First-principles data

According to HSE06 on r2SCAN geometries, an In atom (neighbours O at 2.11, 2.15, 2.17, 2.19 and 2.24 Å; nearest metal Zn at 3.13 Å; 2.07 Å from the defect) with the most spin in its sphere at an O vacancy (charge +1; the missing O was bonded to 3 In and 1 Ga; nearest metals In at 2.1 Å, In at 2.3 Å, Ga at 2.3 Å, In at 2.5 Å and Ga at 3.4 Å) in amorphous InGaZnO4 (remark: not checked against measurements; a learned potential made the glass; it may ionize in a larger cell; this method's Ga and In couplings were 30 to 70% too small in two measured radicals; the isotropic part lacks core polarization; this form is never the stable one in HSE06) has a ¹¹⁵In isotropic hyperfine coupling constant of 1544 MHz, a ¹¹⁵In hyperfine coupling tensor principal component (smallest in magnitude) of 1518 MHz, an intermediate-magnitude principal value of the ¹¹⁵In hyperfine tensor of 1519 MHz and an A_max(¹¹⁵In) (hyperfine principal value of largest magnitude) of 1594 MHz.
At the r2SCAN+rVV10 level, H2S adsorbed on α-cristobalite SiO2(101) with 4.9 Cl per nm² (coverage 0.61 per nm², intact) shows a smallest interatomic distance between non-bonded adsorbate S and surface Cl atoms of 3.43 Å and a largest S-H bond length change upon adsorption of 0.000 Å.